Calculated properties

Ga2Al3N5 [R3m], +3% shear strain between [11-20] and [1-100]
functional: SevenNet-l3i5 (machine-learned potential)
E(ε) − E(0): 3.799 meV per atom
τ: 3.674 GPa

1T-HfSe2 [P-3m1], +1% biaxial strain in the (0001) plane
functional: PBE+D3(BJ)
E(ε) − E(0): 1.654 meV per atom
mean biaxial stress (tension positive): 1.362 GPa

rhombohedral Cd2Zn3S3Se2 [R3m, no. 160], +1.6% biaxial strain parallel to (0001), zero out-of-plane strain
functional: DFT-LDA
directionally averaged hole effective mass (harmonic mean): 0.278 m0
E(ε) − E(0): 4.992 meV per atom
mean biaxial stress (tension positive): 2.420 GPa

trigonal InGaPSb [P3m1, no. 156], +2.4% biaxial strain parallel to (0001), zero out-of-plane strain
functional: GGA-PBE
lowest optical phonon frequency at Γ (imaginary shown as negative): 44.95 cm-1

Sb2S3, sheet, uniaxial Δa/a0 = +4.8%, with a the shortest lattice vector
functional: GGA-PBE
E_vac − E_CBM: 5.5 eV

Fe3PtPdNi [Pmm2]
functional: revPBE
total magnetic moment per atom: 1.7 μB per atom

rhombohedral EuZnSe2 [R-3m, no. 166]
functional: GGA-PBE
total magnetic moment per atom: 1.7 μB per atom

MoSSe, sheet
functional: HSE
remark: doubtful
E_vac − E_CBM: 3.4 eV

tetragonal ordered Sc0.5Al0.5N [P4/mmm, no. 123]
functional: GGA-PBEsol
bulk elastic modulus: 227 GPa

tetragonal ZrMoO5 [I4mm, no. 107]
functional: DFT-LDA
calculated Eg (direct): 0.686 eV

Ag3Cu5O4 [Cm], +1.6% uniaxial strain along [001]
functional: GGA-PBEsol
E(ε) − E(0): 0.220 meV per atom
stress along the uniaxial loading direction (positive for tension): 0.324 GPa

orthorhombic ordered Sn0.5Ge0.5O [Cmc2_1, no. 36]
functional: rev-vdW-DF2
formation energy per atom: -1.3 eV/atom

hexagonal SrPd5 [P6/mmm, no. 191]
functional: MACE-MPA-0 (machine-learned potential)
bulk elastic modulus: 95 GPa

C3Si [R3m]
functional: HSE
calculated electronic band gap: 2.4 eV

orthorhombic ordered GeS0.5Se0.5 [Pmn2_1, no. 31]
functional: DFT-LDA
bulk elastic modulus: 48 GPa

B2PN, sheet, -3% biaxial strain in its plane
functional: HSE03
calculated Eg (direct): 2.244 eV